Computed values

formula, space group, case, functional, remark, electron affinity [eV]
InGa3Se4, Cm, "sheet, 1 layer", LDA, doubtful, 4.35
SeSr6Te5(010) surface, "C2/m, #12", 20.8 Å thick film, HSE06, -, 2.51
F6PdSr(11-20) surface, "R-3m, #166", 14.5 Å thick film, HSE06, -, 6.08
Ca2CdAsBi, Cmc21, "(100) surface, 8.9 Å film", HSE06, -, 3.29
BaSn5Te6(010) surface, "C2/m, #12", 20.4 Å thick film, r²SCAN, -, 4.40
HgGeSe, P21/m, "(100) surface, 3.9 Å film", GGA-PBEsol, -, 3.99
Bi2Cs5Cu(11-20) surface, "R-3m, #166", 16.1 Å thick film, r²SCAN, -, 1.72
Na3Ba3PBi2, P-62m, "(10-10) surface, 14.5 Å film", HISS, -, 2.33
Bi4S2Sb2Te7, "P1, #1", "sheet, 2-layer slab", LDA, doubtful, 5.11
Cs2SbTl(010) surface, "Imm2, #44", 9.4 Å thick film, WC, -, 1.67
ordered ZnS0.2Se0.4Te0.4(100) surface, "I-4m2, #119", 6.1 Å thick film, HSE06, -, 3.34
BaV2O6, C2/m, "(010) surface, 3.7 Å film", HSE06, -, 3.73
Ga2GeSe(110) surface, "I-42d, #122", 10.1 Å thick film, HISS, -, 3.92
Ba2Bi2O2Te3, C2/m, "(010) surface, 8.7 Å film", GGA-PBEsol, -, 3.23
Al2As2InN(010) surface, "Cm, #8", 3.7 Å thick film, LDA, -, 4.07
MnCr2O8, P-3, "sheet, 1 layer", r²SCAN, -, 7.15
BeNaSb(11-20) surface, "P63/mmc, #194", 8.3 Å thick film, TASK, -, 2.45
Br3CsPd(110) surface, "C2/c, #15", 12.7 Å thick film, LDA, -, 4.29
ordered W0.4Mo0.6S0.4Se1.6, -, sheet, mTASK, -, 3.65
AgBGeO4(100) surface, "I-4, #82", 9.7 Å thick film, LAK, -, 3.46
F6GeTl2(11-20) surface, "P-3m1, #164", 8.7 Å thick film, HSE06, -, 2.66
BaBiCuSe3(010) surface, "P21/m, #11", 4.2 Å thick film, N12, -, 2.61
ordered Ga0.6Al0.4As(100) surface, "I-4m2, #119", 4.0 Å thick film, LDA, -, 3.77
BiO3Sr, -, "(11-20) film, around 12 Å in thickness, indices relative to the ordered structure's axes, outermost O exchanged for S", r²SCAN, -, 5.15